DFT results

The band of the O-H stretch of OH bonded to Si (the lower in wavenumber of 2 such; one mode per cell) at the reacting site after the step Zn-O-H* + HfCl4 → Zn-O-HfCl3* + HCl (earlier: ZnMe2 binds at O-H and loses Me as CH4, then H2O replaces the grafted group's Me with OH, releasing CH4) on α-cristobalite SiO2(101) with 4.9 single silanols per nm² (1.6 nm² cell) was studied in rev-vdW-DF2 (remark: the product may have lower forms), where its average length of the stretching bonds equals 0.975 angstrom.